Calculated properties

Calculations on W2NbTaSi4C8 in Cm with DFT (r2SCAN) yield a mean distance from the Nb site to its 4 nearest neighbours of 2.064 Å.